Simulation summary

DD-RSH-CAM with spin-orbit coupling run on Ca7Cd4Sb4Te5 (space group R-3m, rhombohedral) finished: computed DD-RSH-CAM direct–fundamental gap difference Eg,dir − Eg = 0.11 eV
DD-RSH-CAM run on Na3LiO2 (space group Ibam) finished: computed DD-RSH-CAM direct–fundamental gap difference Eg,dir − Eg = 0.00 eV
DD-RSH-CAM run on MgAl2Si2O8 (space group Cmce, orthorhombic) finished: computed DD-RSH-CAM direct–fundamental gap difference Eg,dir − Eg = 0.14 eV
DD-RSH-CAM run on Ba2HoInTe5 (space group Cmc21, orthorhombic) (remark: 4f levels left out) finished: computed DD-RSH-CAM direct–fundamental gap difference Eg,dir − Eg = 0.00 eV